compound & space group & case & functional & remark & result \\
\hline
orthorhombic Sc$_{6}$NiZn$_{5}$ & Cmmm, No. 65 & - & r2SCAN & - & V/N 18 A^3/atom \\
(10$\bar{1}$0)-oriented rhombohedral K$_{4}$ZnSb$_{2}$ surface & R$\bar{3}$m, No. 166 & slab thickness = 6.9 Å & PBEsol & - & vacuum work function 2.8 eV \\
trigonal ZrPd$_{2}$O$_{6}$ & P$\bar{3}$1m, No. 162 & - & PBEsol+DMFT & - & long-time d-shell moment in the paramagnet (maximum over sites) 0.000 Bohr magnetons; instantaneous d-shell moment (maximum over sites) 1.100 Bohr magnetons \\
tetragonal La$_{4}$SnSb$_{2}$ & I$\bar{4}$2d, No. 122 & indium incorporated on the tin sublattice, on 1 of 4 sublattice sites & TASK & - & near-Fermi-level density of states (DOS, window half-width ≈ 0.4 eV) 0.798 states/eV per atom \\
trigonal Ba$_{3}$Sc$_{2}$ZrO$_{9}$ & P$\bar{3}$m1, No. 164 & - & OFR2 & - & near-Fermi-level density of states (DOS, window half-width ≈ 0.4 eV) 0.811 states/eV per atom \\
Co2AlSi2 & P-3m1 & Au substituting for Co, 1 in 12 & r2SCAN & - & substitution energy E$_{sub}$ 1.8 eV \\
glaserite-type Cs$_{3}$NaMo$_{2}$O$_{8}$ & - & neutral missing cesium atom (6-fold site), 28-atom host supercell, chemical potentials taken from the elemental phases & r2SCAN & - & formation energy 6.2 eV \\
tetragonal PtPdAgGa & P4mm, No. 99 & neutral platinum on the palladium site, 32-atom host supercell, chemical potentials taken from the elemental phases & PBEsol & - & formation energy 0.1 eV \\
MnRhCl6 & C2 & - & MS-PBEl & doubtful & harmonic mean of the directional hole effective masses 3.177 m_e \\
trigonal In$_{6}$Se$_{5}$S & P3m1, No. 156 & phosphorus incorporated on the sulfur sublattice, on 1 of 4 sublattice sites & vdW-DF-cx & doubtful: the moment doesn't fit the electron count, so bands are partly filled on this k-mesh & total spin magnetic moment of the cell 0.778 Bohr magnetons; highest spin moment of any atom 0.276 Bohr magnetons \\
tetragonal Ni$_{3}$AgAl$_{4}$ & P4/mmm, No. 123 & neutral aluminum on the silver site, 32-atom host supercell, chemical potentials taken from the elemental phases & r2SCAN & - & formation energy 0.5 eV \\
hexagonal Ti$_{6}$RuAlC$_{4}$ & P$\bar{6}$m2, No. 187 & tin incorporated on the aluminum sublattice, on 1 of 4 sublattice sites & HSE06 & - & substitution energy E$_{sub}$ -0.3 eV \\
tetragonal SrMg$_{2}$Y & P4/mmm, No. 123 & neutral yttrium on the strontium site, calculated in a cell of 32 atoms & r2SCAN & - & average displacement of first-nearest-neighbor atoms away from the defect site -0.072 angstrom; maximum host-atom displacement 0.100 angstrom \\
orthorhombic Sc$_{7}$Co$_{2}$S$_{2}$ & Imm2, No. 44 & - & r2SCAN+rVV10 & - & calculated band gap 0.0 eV \\
orthorhombic Ca$_{2}$CuO$_{3}$ & Immm, No. 71 & tellurium incorporated on the copper sublattice, on 1 of 5 sublattice sites & r2SCAN & doubtful & substitution energy E$_{sub}$ 1.6 eV \\
(100)-oriented tetragonal WRh$_{3}$ surface & I4/mmm, No. 139 & slab thickness = 9.5 Å & HSE06 & - & calculated band gap 0.0 eV \\
rhombohedral MgHf$_{4}$Se$_{8}$ & R$\bar{3}$m, No. 166 & tungsten incorporated on the hafnium sublattice (site 1 of 2), on 1 of 8 sublattice sites & r2SCAN & - & substitution energy E$_{sub}$ 3.8 eV \\
orthorhombic WMo$_{11}$ & Immm, No. 71 & neutral missing molybdenum atom (site 3 of 5), calculated in a cell of 24 atoms & r2SCAN & - & average displacement of first-nearest-neighbor atoms away from the defect site -0.016 angstrom; maximum host-atom displacement 0.020 angstrom \\
rhombohedral Na$_{2}$CaSnBr$_{6}$ & R3, No. 146 & mercury incorporated on the sodium sublattice (site 2 of 2), on 1 of 6 sublattice sites & r2SCAN & - & cell parameter a 7.449 angstrom; unit cell dimension c 20.15 angstrom; average bond length at the dopant site (6 nearest neighbors) 3.160 angstrom; relative change in mean atomic volume 1.494 % \\
Ru2RhCoAl4 & R3m & Cu substituting for Ru (8-fold site), 1 in 8 & PBEsol & - & substitution energy E$_{sub}$ 0.4 eV \\
tetragonal MoCoNi$_{2}$Si$_{5}$ & I$\bar{4}$m2, No. 119 & rhenium incorporated on the molybdenum sublattice, on 1 of 5 sublattice sites & HSE06 & - & near-Fermi-level density of states (DOS, window half-width ≈ 0.4 eV) 0.277 states/eV per atom \\
tetragonal CrAu$_{8}$ & I4/mmm, No. 139 & - & PBEsol & - & lowest ω$_{opt}$(Γ) (< 0 if imaginary) 65.07 cm-1 \\
(11$\bar{2}$0)-oriented hexagonal LiBC surface & P6$_{3}$/mmc, No. 194 & slab thickness = 8.2 Å & r2SCAN & - & surface energy per unit area 2.9 J/m^2 \\
(11$\bar{2}$0)-oriented trigonal FeCo$_{3}$Pd$_{2}$ surface & P3m1, No. 156 & slab thickness = 6.5 Å & LDA & - & vacuum work function 4.6 eV \\
rhombohedral CdZn$_{5}$Te$_{6}$ & R3, No. 146 & neutral missing tellurium atom (site 1 of 4), 24-atom host supercell, chemical potentials taken from the elemental phases & LDA & doubtful: it includes the strain energy of another functional's geometry & formation energy 3.1 eV \\
KMnSb & P4/nmm & (100) surface, 11.4 Å film & SCAN+rVV10 & not the ground state & calculated band gap 0.0 eV \\
monoclinic ordered Ga$_{0.2}$Al$_{0.8}$N & Cm, No. 8 & neutral missing aluminum atom (site 3 of 4), calculated in a cell of 50 atoms & r2SCAN & - & average displacement of first-nearest-neighbor atoms away from the defect site 0.214 angstrom; maximum host-atom displacement 0.218 angstrom \\
Hf3ZrS7Se & Pm & neutral S vacancy (site 4 of 7), 24-atom cell, from the pure elements & MACE-MPA-0+D3(BJ) (machine-learned potential) & - & formation energy 3.8 eV \\
tetragonal Ba$_{3}$NiN$_{2}$O & P4/mmm, No. 123 & phosphorus incorporated on the nitrogen sublattice, on 1 of 8 sublattice sites & PBEsol & doubtful & highest spin moment of any atom 0.924 Bohr magnetons \\
tetragonal NbRuNiAl & I$\bar{4}$m2, No. 119 & - & PBEsol & - & incompressibility 217 GPa \\
(101)-oriented tetragonal Rb$_{2}$TeBr$_{6}$ surface & I4/m, No. 87 & slab thickness = 6.2 Å & MACE-MPA-0+D3(BJ) (machine-learned potential) & - & surface energy per unit area 0.2 J/m^2 \\
hexagonal V$_{2}$W$_{3}$N$_{5}$ & P$\bar{6}$m2, No. 187 & tin incorporated on the vanadium sublattice, on 1 of 8 sublattice sites & PBEsol & doubtful: the cells may differ in a second way, such as a distortion that only some of them made, so their differences needn't come from the stated change & near-Fermi-level density of states (DOS, window half-width ≈ 0.4 eV) 0.410 states/eV per atom \\